## slab model of the orthorhombic Pca21 ZrO$_2$ (001) surface (free-standing, 6 cation layers), polar c axis, 1 HCl adsorbed on each surface per 27 Å² cell, surfaces labeled by the as-cut polarization
HSE06 on r²SCAN+rVV10 geometries results
remark: not checked against measurements; the film left that phase as it relaxed, and what it became depends on the search; sensitive to the arrangement of H; the k-mesh can miss a band edge
ionisation potential at the positive polar surface: 7.88 eV
ionisation energy I of the surface with negative bound charge: 8.16 eV
EA (positive polar face): 2.89 eV
χ (P⁻ surface): 3.17 eV
calculated band gap E$_g$ (counting any surface states): 4.99 eV

## slab model of the orthorhombic Pca21 Hf$_{0.5}$Zr$_{0.5}$O$_2$ (001) surface (free-standing, 6 cation layers), polar axis: c, cation order: alternating Hf/Zr planes, HCl uptake per face: 2 per 26 Å² cell, face labels: by as-cut polarization
one-shot HSE06 on r²SCAN+rVV10 orbitals and geometries results
remark: not checked against measurements; the film left that phase as it relaxed, and what it became depends on the search; sensitive to the arrangement of H; the k-mesh can miss a band edge
ionisation potential at the positive polar surface: 8.63 eV
ionisation energy I of the surface with negative bound charge: 8.63 eV
EA (positive polar face): 3.59 eV
χ (P⁻ surface): 3.59 eV
calculated band gap E$_g$ (counting any surface states): 5.04 eV

## free-standing (110) film of 12 cation layers cut from zinc blende (F-43m) AlN, clean slab, indexed to a 4.4 × 4.4 × 4.4 Å bulk cell
HSE06 on r²SCAN+rVV10 geometries results
remark: this method missed its lab check; the k-mesh can miss a band edge
E$_{vac}$ − E$_{VBM}$(bulk) averaged over both surfaces: 6.89 eV

## freestanding ZnO thin film with (10$\bar{1}$0) orientation and 6 cation layers derived from the wurtzite structure (P63mc), uncovered surfaces, 2×1 periodic cell
r²SCAN+rVV10 results
remark: not checked against measurements; the k-mesh can miss a band edge
energy from the valence band maximum to the vacuum level (average of both surfaces): 5.92 eV
mean of the top- and bottom-surface EAs: 4.80 eV
calculated band gap E$_g$ (counting any surface states): 1.11 eV

## slab model of the orthorhombic Pca21 HfO$_2$ (111) surface (free-standing, 3 cation layers), polarization along c, per 45 Å² cell: 4 H$_2$O on each side, 1 H⁺ removed from the positive side and added to the negative side
one-shot HSE06 on r²SCAN+rVV10 orbitals and geometries results
remark: this method missed its lab check; some molecules are loosely bound and turn easily; sensitive to the arrangement of H; the k-mesh can miss a band edge
bulk-based ionization potential (IP) of the positive polar face: 6.94 eV
IE from the bulk valence band edge (P⁻ face): 6.07 eV

## free-standing (10-11) film of 4 cation layers cut from hexagonal (P-3m1) La2O3, clean slab, indexed to a 3.9 × 3.9 × 6.1 Å bulk cell
r²SCAN+rVV10 results
remark: not checked against measurements; the k-mesh can miss a band edge
energy from the valence band maximum to the vacuum level (average of both surfaces): 2.40 eV
mean of the top- and bottom-surface EAs: 0.82 eV
calculated band gap E$_g$ (counting any surface states): 1.56 eV

## freestanding (0001)-oriented α-Ga$_2$O$_3$ (corundum structure, R$\bar{3}$c) film 6 cation layers thick, Miller indices referred to a 5.0 × 5.0 × 13.4 Å cell, 2 H$_2$O adsorbed per 22 Å² surface cell on each side
r²SCAN+rVV10 results
remark: the same calculation in HSE06 missed its lab check; some molecules are loosely bound and turn easily; sensitive to the arrangement of H; the k-mesh can miss a band edge
E$_{vac}$ − E$_{VBM}$(bulk) averaged over both surfaces: 7.42 eV

## free-standing TiO$_2$(100) thin film (rutile, P42/mnm, 6 cation layers), 2×2 in-plane cell, uptake of 3 HF per face per 54 Å²
r²SCAN+rVV10 results
remark: not checked against measurements; sensitive to the arrangement of H; the k-mesh can miss a band edge
energy from the valence band maximum to the vacuum level (average of both surfaces): 7.81 eV
mean of the top- and bottom-surface EAs: 5.34 eV
calculated band gap E$_g$ (counting any surface states): 2.47 eV